Simulation summary

orthorhombic LuNiP (Pnma, No. 62) was studied in r2SCAN, where its formation energy equals -1.2 eV per atom.
Eu2Si4N7 (F-43m) was studied in PBE, where its formation energy equals -1.0 eV per atom.
tetragonal PrOBr (P4/nmm, No. 129) was studied in PBE, where its formation energy equals -2.8 eV per atom.
Within HSEsol, tetragonal AlBAs2 (I-42d, No. 122) is found to have a formation energy of -0.2 eV per atom.
Hf3N4 (P2/m) was studied in PBE, where its formation energy equals -1.5 eV per atom.
monoclinic Li4Ca3Si2N6 (C2/m, No. 12) was studied in r2SCAN, where its formation energy equals -1.2 eV per atom.
calcite-type FeBO3 was studied in r2SCAN+rVV10, where its formation energy equals -2.2 eV per atom.
Experiment gives PbC2O4 (P-1) a formation enthalpy of -851.4 kJ/mol (298 K). Within r2SCAN+rVV10, PbC2O4 (P42/mnm) is found to have a formation energy of -1.3 eV per atom.
Measurements on IBr (Cmc21) find a formation enthalpy of -10.5 kJ/mol (298 K). orthorhombic IBr (Cmcm, No. 63) was studied in r2SCAN+rVV10, where its formation energy equals -0.1 eV per atom.
Within r2SCAN, tetragonal Li4Ta2O7 (I4/mmm, No. 139) is found to have a formation energy of -2.7 eV per atom.
Within r2SCAN, TlRa2PaO6 (C2/m) is found to have a formation energy of -2.8 eV per atom.
Within r2SCAN, Th3SiC (Cmcm) is found to have a formation energy of -0.5 eV per atom.